Calculated properties

formula  space group  system  theory  maximum power factor divided by relaxation time at 600 K [×10¹⁰ W/(m K² s)]
tetragonal Sr3AlHO4  I4/mcm, #140  p-type transport  HSE06+SOC  27